compound  space group  case  functional  remark  result
KLa2TaO6  R3  Sr substituting for K, 1 in 4  DFT (PBEsol)  doubtful: this method may have relaxed the cell to another structure than the given one  substitution energy -0.68 eV
MgY2Se3  I4/mmm  -  DFT (PBEsol)  -  density of states within about 0.2 eV of the Fermi level 0.306 states/eV per atom; shear modulus (Hill average) 44.86 GPa; Young's modulus (Hill average) 112.9 GPa; elastic constant C11 141.6 GPa; elastic constant C12 73.76 GPa; elastic constant C13 30.15 GPa
Cs₂PbCrCl₆  I4/m, No. 87  Bi substituting for Pb (Bi_Pb), 1 in 4  AM05  doubtful: it includes the strain energy of another functional's geometry  substitution energy 1.20 eV
RuIr₄  I4/m, No. 87  (100) surface plane, 12.1 Å film  r2SCAN meta-GGA  -  density of states within about 0.2 eV of the Fermi level 1.087 states/eV per atom